the reaction CO2* → CO* + O* on Al/Co-terminated CoAl(110) precovered with 6.6 CO per nm², 0.91 nm² cell
functional: harmonic transition-state theory on optB88-vdW//rev-vdW-DF2
remark: the same calculation in rev-vdW-DF2 missed its lab check on clean surfaces' barriers; the layer rearranges into a higher form than its reference, and a lower one may exist; any barrier to entering the layer is left out
log10(s_r) at 300 °C, with s_r the reactive sticking coefficient without blocking by the layer: -0.1

bare Mo(110), C atom (in CH3; bonded to 3 H, and to 3 Mo of the surface) of reacted SiMe3F (split into C2H6FSi (on Mo) and CH3 (on Mo)), coverage 0.89 per nm²
functional: PBEsol ΔSCF on r²SCAN+rVV10 geometries
remark: not checked against measurements; other products may be lower
core-level C 1s binding-energy shift (relative to C bonded to 3 H and Si in gaseous SiMe3F, after adding the adsorbate-free surface's work function): -1.16 eV

gaseous GeF(hmds)⁺, doublet, cation of: (bis(trimethylsilyl)amido)fluorogermanium
functional: ωB97X-D3(BJ)
energy of zero-point vibrations: 6.298 eV

HfZrO4 (hafnium zirconate) (Pc), point defect O_i, net magnetization 1 μB (q = -1), 0 μB (q = -2)
functional: r2SCAN
remark: one charge is never the lowest (negative U); the host also self-traps holes; such energies were too low in their lab check
vertical photoionisation energy for hole release from charge state -1: 2.68 eV

amorphous SiO2 surface with a coverage of 4.1 OH/nm², etch step (*O)2SiF2 + Cl2(g) → (*O)SiClF2 + *OCl (Cl2 breaking the Si-O back bond; once the site has reacted with 1 HF), 1.45 nm² slab cell, reaction at the Si with starting bonds of 1.57 and 1.58 Å to F and 1.60 and 1.61 Å to O, of which the 1.60 Å one is cleaved
functional: transition-state theory on HSE06-D3(BJ)//r²SCAN+rVV10
remark: r2SCAN+rVV10 missed its lab check on barriers; a higher saddle may lie on the way; a lower path may exist; a spin crossing wasn't calculated; one patch of a glass that a learned potential made; one site of one small amorphous model; the surface is metastable, as it has a lower form
log10 reaction rate (s⁻¹ per free site, from gas, 1 Torr, 25 °C): -47.5
log10 reaction rate (s⁻¹ per free site, from gas, 1 Torr, 250 °C): -26.2
log10 reaction rate (s⁻¹ per free site, from gas, 1 Torr, 600 °C): -14.6
log₁₀ of the surface reaction rate constant k (s⁻¹) from the adsorbed state at 25 °C: -44.8
log₁₀ of the surface reaction rate constant k (s⁻¹) from the adsorbed state at 250 °C: -20.4
log₁₀ of the surface reaction rate constant k (s⁻¹) from the adsorbed state at 600 °C: -7.4

β-trisilicon tetranitride, Hf_Si-P_Si pair, charge 0, spin 1/2, about C1 symmetry, nucleus: Si with 4 N at 1.72 to 1.78 Å, 2.88 Å from the atom with the most spin
functional: HSE06
remark: this charge is never the stable one; the isotropic part lacks core polarization
smallest-magnitude principal value of the ²⁹Si hyperfine tensor: 1.00 MHz
²⁹Si principal hyperfine coupling constant (intermediate in magnitude): 1.31 MHz
²⁹Si principal hyperfine coupling constant of largest magnitude: -29.7 MHz

MgAl2O4 (Fd-3m), spinel structure, in shear on (111) along [-1-12], other stresses relaxed
functional: r2SCAN
true shear stress at a shear strain of 21%: 18.1 GPa

amorphous oxide of In and Ga in the atomic ratio 1:2, O atom (bonded to 3 Ga; 3.99 Å from the defect) at interstitial H (charge +1; as a hydroxyl; nearest metals Ga at 2.4 Å, In at 2.6 Å, In at 2.7 Å, In at 3.0 Å and Ga at 3.1 Å)
functional: LAK on r²SCAN geometries
remark: such values missed their lab check; a learned potential made the glass
¹⁷O quadrupole coupling C_Q (eQV_zz/h): 5.19 MHz

(100) surface of β-ZrF4, ligand transfer F* + Ga(NMe2)3 → NMe2* + GaF(NMe2)2, which hands NMe2 to a top Zr atom (originally bonded to 6 F), 1.54 nm² surface cell
functional: r²SCAN+rVV10
interatomic N-Zr distance in the activated complex (bond made by the reaction): 2.08 angstrom
interatomic Ga-F distance in the activated complex (bond made by the reaction): 1.92 angstrom
r(Ga-N) at the TS, bond broken: 2.70 angstrom
r(F-Zr) at the TS, bond broken: 2.12 angstrom
lower bound on the imaginary frequency of the transition state: 78 cm⁻¹

monoclinic gallium sesquioxide, Be_Ga-C_O pair, charge +3, on the Ga site with 6 O at 1.94 to 2.07 Å and the O site with 4 Ga at 1.87 to 2.07 Å, atom: Be with 4 O at 1.56 to 1.82 Å and 2 Ga at 2.53 Å, part of the defect
functional: r2SCAN
net Bader charge on Be in the ground state: 1.74 e

zinc-blende ZnS (F-43m), Ba on Zn's site
functional: r²SCAN with HSE06 band edges
lowest stable charge state q: 0.00 e

O diffusion along the coincidence interface of Mo(110) with TiN(001), matched at 12:10 surface cells, rotated by 26.2°, TiN strained by -1.9% and -4.1%
functional: PBEsol
remark: the same calculation in r2SCAN missed its lab check; an idealized interface; the path in the bulk is nearly flat, and its top is unsure
change in diffusion activation energy from bulk to boundary (direction of lowest activation energy): 1.31 eV
activation energy of the triple product sδD_gb minus that of bulk diffusion (easiest direction): -1.33 eV

5-layer stack of BN in Ab Ca Ac Ca Ac stacking, bottom-up stacking notation, uppercase anions
functional: optB86b-vdW
remark: not checked against measurements; this method probably binds layers somewhat too strongly
interlayer binding energy per van der Waals gap: 25.43 meV/Å^2

pristine wurtzite ZnO(10-10), surface O atom (bonded to 4 Zn; 0.1 Å below the adsorbate-free surface's top heavy atom) beside reacted NF3 (split into FN (on O) and 2 × F (on Zn)), areal coverage of 0.75 per square nanometer
functional: HSE06 ΔSCF on r²SCAN+rVV10 geometries
remark: its lab check passed, but had no case like this; other products may be lower
BE(O 1s) relative to E_vac of the surface prior to adsorption (single-line experimental calibration): 534.94 eV
ΔE_B(O 1s) relative to the substrate line: -0.43 eV

otherwise clean AlAs(110) surface, reaction Ga(C2H5)2* → GaC2H5* + H* + C2H4(g) (β-hydride elimination; the group's β H atom goes to a surface Al atom that is three or more bonds from its site) at two bonded surface atoms (Al-H and As-Ga(C2H5)2), 1.36 nm² surface cell
functional: RPBE//r²SCAN+rVV10
remark: not checked against measurements
reaction barrier: 1.28 eV
ΔE‡_rev (adsorbed products): 0.64 eV
overall barrier height, largest energy difference between any state and a later, higher one, counting desorption: 1.28 eV

H-covered Si(111) with one adatom bound to each topmost Si, etch step (*Si)SiBr3 + H(g) → *Si• + SiHBr3(g) (H• breaking the last Si-Si back bond), 1.15 nm² surface cell
functional: HSE06-D3(BJ)//r²SCAN+rVV10
remark: this method missed its lab check on barriers; for an etchant aimed at that atom, though a free one may go elsewhere; no saddle was found; semilocal DFT tends to lower or remove radicals' barriers
overall activation barrier including desorption (largest uphill energy difference from any state to a later one): 0.52 eV

polar Pca2_1 ZrO2(001) slab between the Zr faces of two ZrB2(0001) electrodes shorted together, t_FE = 8 cation layers, ZrB2 (AlB2 type) strained to the FE, abrupt interfaces, single domain, P referenced to Fm-3m fluorite
functional: r²SCAN+rVV10
remark: not checked against measurements
principal strain ε_min of the electrode constrained to the film lattice (negative if compressive): -4.1 %
maximum in-plane principal strain applied to the electrode to match the film (positive for tension): -3.9 %

substitutional gallium on an palladium site in a-Pd80Si20, mean across local environments, one per site
functional: r2SCAN
remark: not checked against measurements; a learned potential made the glass; some hops end in hardly any well; only 1 site gave a value; sites were chosen for an easy hop of the host's atom
vacancy-mediated migration barrier into an adjacent Pd vacancy: 0.26 eV

Ba/Nb co-substituted Pca2₁ HfO2 (Ba on 6.25% of cation sites, Nb on 12.5% of cation sites), fully relaxed, one Hf26Nb4Ba2O64 special quasirandom structure (SQS), single-domain, x_1 along the long axis and x_3 along P, with P referenced to fluorite
functional: r²SCAN+rVV10
remark: not checked against measurements
elastic stiffness C11: 330 GPa
elastic stiffness C22: 351 GPa
elastic stiffness C33: 345 GPa
elastic stiffness C23: 121 GPa
elastic stiffness C13: 99 GPa
elastic stiffness C12: 128 GPa

Zn at the Σ9 (114)[1-10] symmetric tilt grain boundary in bcc W, substituting for W, 4.69 solute atoms per nm²
functional: LAK + Landauer transport
remark: the same calculation in r2SCAN missed its lab check on pure metals' clean boundaries; may not be converged
solute-induced increase in specific grain boundary resistance: 0.55 fΩ m²
ASR (area-specific resistance): 2.10 fΩ m²
mean electron reflection probability: 61.6 %
conductance per area from the Landauer formula: 0.2936 ×10¹⁵ S/m²

a Si vacancy near the interface of SiO2 on 4H-SiC(1-100), 5.6 Å into the 4H-SiC from interface 2, at a site bonded to 4 C
functional: r2SCAN
remark: one site in one model; the defect moves or rebonds away from this site; the same calculation in HSE06 missed its lab check
effective U for charge state +1: 0.77 eV
effective U for charge state 0: -0.49 eV
effective U for charge state -1: 0.90 eV

amorphous oxide of In and Zn in the atomic ratio 1:3, Zn atom (bonded to 4 O; 2.79 Å from the defect) at interstitial H (charge +1; as a hydroxyl; nearest metals Zn at 2.3 Å, Zn at 2.4 Å, Zn at 2.5 Å, Zn at 2.8 Å and In at 3.3 Å)
functional: r2SCAN
remark: such values missed their lab check; a learned potential made the glass; includes a lasting rearrangement of the glass; the sign means little, as η is near 1
QCC C_Q for Zn-67: 25.2 MHz
quadrupolar asymmetry: 0.95

the aqueous equilibrium [Hf(OH)6]²⁻ + C6H6O ⇌ [Hf(C6H5O)(OH)5]²⁻ + H2O, ligand, in any protonation state: phenolate
functional: r²SCAN-D4/SMD//B3LYP-D4 with no outer waters
remark: not checked against measurements, and ωB97M-V/SMD's mean absolute error on binding constants is 9.3 log units
log K_eq at 25 °C: 3.2

a Ga vacancy near the interface of Al2O3 on In0.5Ga0.5As(110), 9.1 Å into the In0.5Ga0.5As from interface 2, the lower (110) face of In0.5Ga0.5As against Al2O3, at a site bonded to 4 As
functional: r2SCAN
remark: one site in one model; shallow levels aren't counted; the defect moves or rebonds away from this site
equilibrium defect charge state across the full band gap of In0.5Ga0.5As: 1 e

reaction Al(CH2CHCH2)(N(CH3)2)2* → Al(N(CH3)2)2* + CH2CHCH2* on Al-terminated Ni2Al3(10-11)
functional: rev-vdW-DF2
remark: this method puts whole depositions too far uphill
reaction energy E_rxn, non-interacting separate adsorbates: -0.43 eV

Ru2Si (Pnma), isolated [010] nanowire with a diameter of 0.93 nm, made, wire stoichiometry Ru14Si7, 21 atoms in the 1D unit cell, temperature 300 K, axial current flow
functional: r2SCAN
remark: not checked against measurements; magnetic here, unlike the bulk, perhaps spuriously; functionals differ widely on its moments; another spin state competes
conductance in the ballistic limit: 3.76 G₀
ballistic conductance per unit area: 0.427 ×10¹⁵ S/m²
Sharvin conductance per unit area relative to the bulk value: 0.566
fraction of bulk conductivity at the same constant scattering time: 0.340
relative contribution of the majority spin channel to the total ballistic conductance: 53 %

non-crystalline ZrO2 layer over a non-crystalline Al2O3 underlayer, O atom (bonded to 3 Zr at 2.09 to 2.21 Å; 2.5 Å from the defect's centre; 2.7 Å into the amorphous ZrO2 from the interface) at an O vacancy (charge -2; 4.2 Å into the amorphous ZrO2 from the interface) in a stack
functional: r²SCAN ΔSCF on HSE06 geometries
remark: atoms' shifts narrowly missed their lab check; one small model of the interface
ΔBE(O 1s) vs. the interior mean of defect-free amorphous ZrO2: -0.59 eV

rock salt ZnO with S on 4.17% of the anion sites, stress-free, Zn48O46S2 cell
functional: PBEsol
remark: not checked against measurements
a lattice parameter: 4.301 angstrom

polar Pca2_1 ZrO2(001) slab between the (110) faces of two tungsten electrodes shorted together, 8 cation planes thick, bcc W strained to fit the film, abrupt single-domain model, polarization counted from cubic fluorite, with 1/2 N added for each outermost cation at its top interface, at the top electrode
functional: TASK on r²SCAN+rVV10 geometries
remark: the same calculation in r2SCAN+rVV10 missed its lab check; includes any change in the interface's bonding
n-type SBH difference between polarization states (away from minus toward the electrode): 0.06 eV

clean Ru(0001), surface Ru atom (bonded to 9 Ru, and to Ru of the adsorbate; level with the adsorbate-free surface's top heavy atom; one of 3 alike) beside the adsorbed product of the step Ru(EtCp)2 → Ru(EtCp)* + EtCp*, areal coverage of 0.99 per square nanometer
functional: r²SCAN+rVV10
remark: the product may have lower forms
minimum Ru–Ru bond length: 2.58 angstrom
largest bond length d(Ru–Ru): 2.94 angstrom
d(Ru–Ru) to the adsorbate: 2.46 angstrom

InAl3As4 (P-43m), Ge on Al's site, an ordered alloy
functional: r2SCAN
remark: this charge state isn't settled
r_min(Ge–As), charge state q = 0: 2.55 angstrom
displacement of Ge from the lattice site in charge state 0: 0.00 angstrom
r_min(Ge–As), charge state q = -1: 2.63 angstrom
displacement of Ge from the lattice site in charge state -1: 0.02 angstrom

planar-constrained hexagonal h-ZnO with 25% of the cations replaced by Be, Zn36Be12O48 SQS supercell, one configuration, coherent with wurtzite (0001) at +2% biaxial strain
functional: r²SCAN+rVV10
effective number of nearest neighbors of Zn: 3.6
average bond length l_av of Zn: 1.939 angstrom
effective number of nearest neighbors of Be: 3.0
average bond length l_av of Be: 1.590 angstrom
effective number of nearest neighbors of O: 2.7
average bond length l_av of O: 1.767 angstrom